Calculated properties

When an isolated pair of neutral Re and Pb atoms (lowest electronic state found, the interaction energy over the bare nuclei's repulsion) is calculated with scalar-relativistic r²SCAN (remark: not checked against measurements; lacks spin-orbit coupling, which matters here), the screening function (1.2 Å apart) is 0.00202, the screening function (1.3 Å apart) is 0.00144, the screening function (1.4 Å apart) is 0.00103, the screening function (1.5 Å apart) is 0.000727, the screening function (1.6 Å apart) is 0.000509 and the screening function (1.8 Å apart) is 0.000219.
We ran r²SCAN+rVV10 on a single Ru adatom on monolayer MoS2 under 1.5% of biaxial tension (remark: this method missed its lab check on metal adatoms) and found that its adsorption energy from the free atom (negative if bound) is -2.928 eV.
When a Ga atom (with a share of the trapped electrons; neighbours O at 1.83, 1.87 and 1.96 Å; nearest metal Ga at 2.48 Å; 2.41 Å from the defect) at an O vacancy holding one H (charge -1; as H on metal; the missing O was bonded to 2 Ga and 1 Zn; nearest metals Ga at 1.9 Å, Zn at 1.9 Å, Ga at 2.4 Å, Zn at 3.2 Å and Ga at 3.3 Å) in amorphous gallium zinc oxide with an atomic Ga:Zn ratio of 1:1 is calculated with r²SCAN (remark: a learned potential made the glass; metals trap two of the electrons, and in HSE06 such forms are almost never as stable as charge +1), the gain of s electrons in the atom's sphere (relative to the same atom without the defect) is 0.07.
When an In atom (neighbours O at 2.05, 2.15, 2.17, 2.17 and 2.25 Å; nearest metal Ga at 3.09 Å; 4.56 Å from the defect) at an O vacancy (charge +1; the missing O was bonded to 2 In and 1 Ga; nearest metals Ga at 2.0 Å, In at 2.3 Å, In at 2.7 Å, Zn at 3.6 Å and Ga at 3.8 Å) in amorphous In-Ga-Zn-O (In:Ga:Zn = 10:1:1) is calculated with LAK on r²SCAN geometries (remark: not checked against measurements; a learned potential made the glass; the isotropic part lacks core polarization; this form is never the stable one in HSE06), the isotropic ¹¹⁵In hyperfine coupling is 153 MHz, the principal ¹¹⁵In hyperfine value (smallest in size) is 151 MHz, the principal ¹¹⁵In hyperfine value (middle in size) is 152 MHz and the principal ¹¹⁵In hyperfine value (largest in size) is 157 MHz.
We ran r²SCAN on an O atom (neighbours Zn at 1.92 Å (which has 4 O), Zn at 2.00 Å (5 O), In at 2.02 Å (4 O); 2.41 Å from the defect) at an O vacancy holding one H (charge -1; as H on metal; the missing O was bonded to 1 Ga and 2 Zn; nearest metals Ga at 1.5 Å, Zn at 1.7 Å, Zn at 1.8 Å, Zn at 2.7 Å and Ga at 3.3 Å) in amorphous In-Ga-Zn oxide (In:Ga:Zn = 1:3:6) (remark: such values missed their lab check; a learned potential made the glass; metals trap two of the electrons, and in HSE06 such forms are almost never as stable as charge +1) and found that its quadrupole coupling C_Q of ¹⁷O is -4.97 MHz and its field-gradient asymmetry η is 0.76.
We ran transition-state theory on rev-vdW-DF2//r²SCAN+rVV10 on bis(cyclopentadienyl)cobalt adsorbed on methylated amorphous SiO2 (a model of SiOCH), with 2.8 Si-CH3 and 1.4 OH per nm² (1.45 nm² cell) (remark: not checked against measurements; one patch of a glass that a learned potential made; the slab may have a lower form) and found that its Arrhenius activation energy of molecular desorption (250 °C) is 0.48 eV, its log10 of the rate constant of molecular desorption in s⁻¹ (150 °C) is 11.4 and its log10 of the rate constant of molecular desorption in s⁻¹ (250 °C) is 12.5.
When the intermediate in the aqueous oxidation of the Si-Ge bond of SiH2F-GeH3 (a cluster model of SiGe) by H2O2 (3 further explicit waters, etchant at 1 mol/L, multistep oxidation; at this point: adduct) is calculated with ωB97M-V/SMD//B3LYP-D4, the Si-Ge Wiberg bond order (bond to the leaving group) is 0.91, the intrinsic atomic orbital charge on the central Si is 0.96 e, the intrinsic atomic orbital charge on the leaving Ge is 0.14 e and the Si-O Wiberg bond order (new bond) is 0.41.
We ran HISS on interstitial H near the interface of amorphous HfO2 on monolayer MoS2 (4.3 Å into the amorphous HfO2 from interface 1, bonded to 1 Hf + 1 O at charge +1, bonded to 2 Hf at charge -1) (remark: one site in one model; a metastable level in HSE06; its depth differs with its charge; the same calculation in HSE06 missed its lab check) and found that its transition level above valence band of monolayer MoS2 (0/-1) is 0.84 eV.
We ran ωB97X-D3(BJ) on the gas-phase ligand exchange MoH2Cp2 + AlI3 → MoHCp2I + AlHI2 and found that its reaction entropy at 298 K and 1 bar is 10.9 J/(mol K) and its zero-point contribution to the reaction enthalpy is -0.5 kJ/mol.
We ran r²SCAN-D4//ωB97X-D3(BJ) on dissociative electron attachment to gas-phase RuOCl4 yielding O⁻ and RuCl4 (remark: not checked against measurements; a ground state's spin is unsure) and found that its thermochemical threshold energy at 0 K is 2.15 eV.
We ran ωB97M-V//ωB97X-D3(BJ) on dissociative ionization of gaseous SiH2(PH3) into SiH(PH3) + H⁺ + 2 e⁻ by electron impact (remark: not checked against measurements) and found that its thermochemical threshold energy at 0 K is 16.69 eV.
When an O atom (bonded to 2 In, 1 Ga and 1 Zn; 3.61 Å from the defect) at interstitial H (charge -1; as H on metal; nearest metals In at 1.9 Å, In at 2.0 Å, Ga at 2.8 Å, Ga at 3.0 Å and In at 3.3 Å) in amorphous In-Ga-Zn oxide (In:Ga:Zn = 2:2:1) is calculated with r²SCAN (remark: such values missed their lab check; a learned potential made the glass; usually not the lowest form at this charge), the quadrupole coupling C_Q of ¹⁷O is -1.85 MHz and the field-gradient asymmetry η is 0.35.
We ran r²SCAN on an O atom (neighbours Zn at 1.89 Å (which has 4 O), Zn at 1.97 Å (5 O), In at 2.09 Å (6 O)) in a-InGaZnO4 model prepared by cooling at 270 K/ps (defect-free, quenched sample 2) (remark: not checked against measurements; a learned potential made the glass) and found that its initial-state O 1s binding-energy shift (relative to its element's mean in the defect-free film) is -0.46 eV.
We ran B2GP-PLYP-D3(BJ)//ωB97X-D3(BJ) on the gas-phase dissociative ionization e⁻ + SeMeCl → SeCl⁺ + CH3 + 2 e⁻ (remark: not checked against measurements) and found that its thermochemical threshold energy at 0 K is 11.80 eV.
When aluminum-site iridium in TiAl3 (titanium trialuminide) (I4/mmm) (the lowest of the inequivalent sites, rich limits set by the pure elements or spontaneous vacancies, ignoring other compounds) is calculated with PBEsol on r²SCAN geometries (remark: not checked against measurements), the solution energy (Ti-rich, Ir from bulk Ir) is -0.87 eV and the solution energy (Al-rich, Ir from bulk Ir) is -0.33 eV.
We ran DFT-LDA on Al-doped polar orthorhombic (Pca2_1) Hf0.5Zr0.5O2 with Al on 6.25% of cation sites, compensating vacancies on 1.56% and uncompensated vacancies on 1.56% of the O sites (stress-free, one quasi-random Hf15Zr15Al2O62 cell, uniform polarization reversal with the polar and spacer layers swapping roles) (remark: the same calculation in r2SCAN+rVV10 missed its lab check; real films switch at far lower fields) and found that its intrinsic coercive field from the path's steepest slope (forward) is 9.7 MV/cm and its intrinsic coercive field from the path's steepest slope (backward) is 4.5 MV/cm.
We ran r²SCAN+rVV10 on an inhibitor layer of 3-hexyne (bound by hexyne + H* → C6H11*) on hydroxylated ZrO2(-111) in the monoclinic phase, with 4.5 bridging OH/nm² (1.33 nm² cell) (remark: this method missed its lab check on layers' densities and losses; sensitive to the site; this layer may not form) and found that its reaction energy per added molecule (from 0 to 0.8 per nm²) is -1.97 eV, its reaction energy per added molecule (from 0.8 to 1.5 per nm²) is -2.05 eV, its reaction energy per added molecule (from 1.5 to 2.3 per nm²) is -1.87 eV, its reaction energy per added molecule (from 2.3 to 3 per nm²) is -1.89 eV and its reaction energy per added molecule (from 3 to 3.8 per nm²) is -1.01 eV.
We ran r²SCAN + Boltzmann transport with a constant mean free path on Au2Ca (Imma) (r2SCAN structure, axes a < b < c) (remark: this method missed its lab check) and found that its ordinary weak-field Hall coefficient at 295 K (negative if electron-like) (field along a) is -5.63 ×10⁻¹⁰ m³/C, its ordinary weak-field Hall coefficient at 295 K (negative if electron-like) (field along b) is -2.34 ×10⁻¹⁰ m³/C, its ordinary weak-field Hall coefficient at 295 K (negative if electron-like) (field along c) is -3.51 ×10⁻¹⁰ m³/C and its ordinary weak-field Hall coefficient at 295 K (negative if electron-like) (averaged over directions) is -3.83 ×10⁻¹⁰ m³/C.
When the gas-phase dissociative ionization e⁻ + SnMe(OH)2 → Sn(OH)2 + CH3⁺ + 2 e⁻ is calculated with B2GP-PLYP-D3(BJ)//ωB97X-D3(BJ) (remark: not checked against measurements), the thermochemical threshold energy at 0 K is 10.46 eV.
When the etch step NF3(g) → F (on 1 Si) + NF2 (near the surface, with no covalent bond to it) (NF3 breaking its N-F bond) on bare CoSi2(111), ending in a Si-Co-Si trilayer (1.10 nm² cell) is calculated with RPBE//r²SCAN+rVV10 (remark: not checked against measurements; the path was followed in a higher electronic state), the activation barrier (from the adsorbed state) is 0.22 eV, the transition-state energy (relative to the separated reactants) is 0.29 eV, the reverse barrier is 2.05 eV and the overall barrier (largest rise from any state to a later one) is 0.29 eV.
We ran rev-vdW-DF2 on solid Mn2(C8H19N2)2(NEt2)2 (C8H19N2 has SMILES CC[N-]C(C)(C)CN(C)C) (molecular crystal, space group P-1, 2 formula units per primitive cell) (remark: the crystal's bond lengths may be wrong, to judge by measurements) and found that its density is 1.237 g/cm³.
When substitutional Re on the Ta site in amorphous Ta2N (mean over sites) is calculated with PBEsol on r²SCAN geometries (remark: not checked against measurements; a learned potential made the glass), the substitution energy (against bulk Re and bulk Ta) is 1.37 eV.
When the reaction [C2H3O2]* + Ru(cymene)(chd) → [C2H3O2]Ru(cymene)* + chd (Ru(cymene)(chd) = (1,3-cyclohexadiene)(p-cymene)ruthenium) at a full inhibitor layer of acetic acid (bound by AcOH → C2H3O2* + ½ H2; 7.6 per nm²) on clean ruthenium (0001) surface (1.57 nm² cell) is calculated with optB88-vdW//r²SCAN+rVV10 (remark: not checked against measurements; a spectator ligand has slipped on or left its metal), the reaction energy (from the separated reactants to the separated products) is 2.64 eV.
We ran HSE on H_i defect in amorphous In-Ga oxide, cation ratio In:Ga = 1:5 (mean over 12 sites with 1 Ga around the site) (remark: a learned potential made the glass; probably too shallow; leaves out levels buried in the valence band) and found that its filled Kohn-Sham level of H relative to the conduction band minimum (charge -1) is -2.75 eV.